Simulation summary

Co<sub>6</sub>FeMn in P4/mmm, No. 123 by PET-OMat-S (machine-learned potential) => C44 127.3 GPa, Hill-averaged Poisson ratio 0.152, v<sub>L</sub> (polycrystal) 4.806 km s⁻¹, aggregate shear-wave velocity V<sub>S</sub> 3.079 km s⁻¹, elastic-constant Debye temperature T<sub>D</sub> 453.4 K
Ni<sub>3</sub>SO<sub>6</sub> in R3, No. 146 by PET-OMat-S (machine-learned potential) => C44 66.54 GPa, Hill-averaged Poisson ratio 0.280, v<sub>L</sub> (polycrystal) 7.024 km s⁻¹, aggregate shear-wave velocity V<sub>S</sub> 3.882 km s⁻¹, elastic-constant Debye temperature T<sub>D</sub> 610.6 K
Na in Im-3m by DFT (PBEsol) => C44 6.41 GPa, Hill-averaged Poisson ratio 0.341; vs lab value: C44 = 4.2 GPa (cubic, single crystal, 298 K, adiabatic), Poisson's ratio = 0.34 (bcc, 298 K)
Ge<sub>2</sub>TeS in P4/mmm, No. 123 by PET-OMat-S (machine-learned potential) => C44 16.77 GPa, Hill-averaged Poisson ratio 0.255, v<sub>L</sub> (polycrystal) 4.185 km s⁻¹, aggregate shear-wave velocity V<sub>S</sub> 2.401 km s⁻¹, elastic-constant Debye temperature T<sub>D</sub> 275.2 K
CaBaF<sub>2</sub>Cl<sub>2</sub> in P4mm, No. 99 by SevenNet-0 (machine-learned potential) => C44 10.30 GPa, Hill-averaged Poisson ratio 0.348, v<sub>L</sub> (polycrystal) 4.157 km s⁻¹, aggregate shear-wave velocity V<sub>S</sub> 2.009 km s⁻¹, elastic-constant Debye temperature T<sub>D</sub> 244.2 K
Sn<sub>2</sub>AuCu<sub>2</sub>Pd in I4mm, No. 107 by PET-OMat-S (machine-learned potential) => C44 24.52 GPa, Hill-averaged Poisson ratio 0.380, v<sub>L</sub> (polycrystal) 3.492 km s⁻¹, aggregate shear-wave velocity V<sub>S</sub> 1.534 km s⁻¹, elastic-constant Debye temperature T<sub>D</sub> 196.9 K
Ca<sub>2</sub>AsH in P4/mmm, No. 123 by DFT (PBE) => C44 18.71 GPa, Hill-averaged Poisson ratio 0.210, v<sub>L</sub> (polycrystal) 5.388 km s⁻¹, aggregate shear-wave velocity V<sub>S</sub> 3.263 km s⁻¹, elastic-constant Debye temperature T<sub>D</sub> 381.2 K
rock-salt TiN by BLYP => C44 160.8 GPa, Hill-averaged Poisson ratio 0.229, v<sub>L</sub> (polycrystal) 9.770 km s⁻¹, aggregate shear-wave velocity V<sub>S</sub> 5.794 km s⁻¹, elastic-constant Debye temperature T<sub>D</sub> 887.2 K; vs lab value: C44 = 163 GPa (cubic), Poisson's ratio = 0.222 (ceramic, hot isostatically pressed at 180 MPa, about 99.3% dense, vibrating discs), longitudinal speed of sound = 9.4 km/s (Brillouin scattering), transverse speed of sound = 5.72 km/s (Brillouin scattering), Debye temperature = 636 K (B1, calorimetric, computed per mole of metal atoms, not per mole of all atoms, low-temperature specific heat)